Computed values

crystal	case	functional	remark	infrared intensity (per cell, field normal to the surface) [km/mol]
α-cristobalite SiO2(101) surface with 4.9 single silanol groups per nm²	band of the torsion of OH bonded to Si (one mode per cell) at the reacting site after the step O-SiMe3* + SiH(NMe2)3 → O-SiH(NMe2)2* + SiMe3(NMe2) (earlier: SiMe3(NMe2) binds at O-H and loses NMe2 as HNMe2), A_cell = 1.6 nm²	r2SCAN+rVV10	not checked against measurements; the product may have lower forms	1.4
amorphous InGaZnO4 with 6.9 OH per nm²	band of the antisymmetric C-H stretch of CH3 bonded to N (the higher in wavenumber of 2 such; 2 modes per cell) at the reacting site before the step O-H* + O-SiMe2(NMe2)* → (O)2SiMe2* + HNMe2 (earlier: SiMe2(NMe2)2 binds at O-H and loses NMe2 as HNMe2), 1.2 nm² cell	r2SCAN+rVV10	not checked against measurements; one small patch, and a learned potential made the glass	4.2